Simulation summary

harmonic transition-state theory on rev-vdW-DF2 predicts that bond scission in SiCl2I2* yielding SiCl2I* + I* on Si-terminated TiSi(210) (axes chosen so that b < c < a) (remark: this method missed its lab check on barriers; an adsorbate has partly split; the barrier may be too low, as DFT didn't follow the whole path; it probably has a faster way to split) has a log10 of the forward rate constant in s⁻¹ (200 °C) of 11.8, a log10 of the forward rate constant in s⁻¹ (300 °C) of 11.9 and a log10 of the forward rate constant in s⁻¹ (400 °C) of 12.0.

harmonic transition-state theory on optB88-vdW//rev-vdW-DF2 predicts that splitting of CH3C(O)2CC(CH2)O* into co-products CH3C(O)O* and CH2C(C)O* on the (111) face of molybdenum (remark: the same calculation in rev-vdW-DF2 missed its lab check on barriers) has a log10 of the forward rate constant in s⁻¹ (200 °C) of 8.1, a log10 of the forward rate constant in s⁻¹ (300 °C) of 9.1, a log10 of the forward rate constant in s⁻¹ (400 °C) of 9.8 and a log10 of the backward rate constant in s⁻¹ (300 °C, per site at unit coverages) of 1.4.